Simulation summary

When gaseous WMe6 (name: hexamethyltungsten) is calculated with binary-encounter-Bethe (BEB) theory on G0W0 levels//ωB97X-D3(BJ) (remark: not checked against measurements), the kiz (Maxwellian, Te = 2 eV) is 8.5e-16 m³/s, the kiz (Maxwellian, Te = 3 eV) is 6.6e-15 m³/s, the kiz (Maxwellian, Te = 5 eV) is 4.1e-14 m³/s and the kiz (Maxwellian, Te = 10 eV) is 2e-13 m³/s. When cleavage along the (110) plane of HfSi2 (space group Cmcm, #63) (C49 structure, axes c < a < b, cut between atomic planes 0.70 Å apart, with Si outermost on both sides, reconstructed in a cell of 3.64 × 15.05 Å) is calculated with r2SCAN+rVV10 on r2SCAN geometries (remark: not checked against measurements; r2SCAN probably overstates the clean faces' magnetism; may depend on the slab's thickness; the slab may have begun to change phase, so it may depend on the thickness), the relaxed cleavage energy (sum over both faces, most stable structure found in r2SCAN) is 4.12 J/m2. When N in-diffusion at hexagonal MoSi2(10-11) with Si termination (the most weakly bound atom of an adsorbed layer of 5.6 N atoms/nm² (4 per cell), with the others left on the surface, from its most stable site up to 2.15 Å deep to that 2.15 to 4.3 Å deep) is calculated with r2SCAN+rVV10 + harmonic transition-state theory on rescaled rev-vdW-DF2 geometries and vibrations (remark: not checked against measurements; the layer reconstructs the surface, and other reconstructions may be lower; metastable, as a structure with another adatom moved lies lower; a lower route may have been missed), the log10 k (k in s⁻¹) at 200 °C is -14.5, the log10 k (k in s⁻¹) at 300 °C is -9.7 and the log10 k (k in s⁻¹) at 400 °C is -6.3. We ran hybrid DFT (HSE06) on an O vacancy near the interface of SiO2 on polar Al0.25Ga0.75N surfaces (5.6 Å into the amorphous SiO2 from interface 1, the metal face, (0001), of Al0.25Ga0.75N against SiO2, at a site bonded to 2 Si, Fermi level at the VBM of Al0.25Ga0.75N, against O2 molecules) (remark: one site in one model; not converged with the cell's size; not checked against measurements) and found that its ΔHf (q = +2) is 0.68 eV and its ΔHf (q = +1) is 3.47 eV. When Zn_Hf in zircon-type HfSiO4 (net spin 1 μB at charge -1 and 0 μB at charge -2) is calculated with HISS (remark: one charge is never the lowest (negative U); such values missed their lab check), the PL band width W(0 K) for electron capture by the -1 state is 0.62 eV. When the reactant complex of the gas-phase protolysis IrF6 + CH3C(O)OH → Ir(CH3C(O)O)F5 + HF (quartet) is calculated with ωB97X-D3(BJ), the ΔS(298 K, 1 bar) relative to separated reactants is -133.1 J/(mol K), the total Hirshfeld charge of the reactant 1 fragment is -0.52 e and the fragment spin population of reactant 1 is 2.00. We ran DFT (r2SCAN) on the (V_Ga–F_O) defect complex in beta-Ga2O3 (on the Ga site with 4 O neighbours at a mean 1.84 Å and the O site with 3 Ga neighbours at a mean 1.91 Å, net spin 3 μB at charge +1 and 2 μB at charge 0, in a metastable form at charge +1) (remark: one charge would lose its carrier to a band; the host also self-traps holes; such energies were too low in their lab check) and found that its vertical hole photoionization energy of the defect in charge state +1 is 0.63 eV. When Fe on Ga's site in zinc-blende GaAs (space group F-43m) (in its lowest form at each charge) is calculated with DD-r2SCAN, the Ω_rel at q = 0 is -0.2 Å^3, the slope of the defect formation energy versus biaxial strain in the (001) plane (tensile positive) for charge state 0 is 1 meV/% and the slope of defect formation energy vs. axial tensile strain, uniaxial stress in the [110] direction, q = 0 is 1 meV/%.